Simulation summary

According to rev-vdW-DF2, Ti2RuAl5 intermetallic [Cmmm] has a theoretical energy gap of 0.00 eV.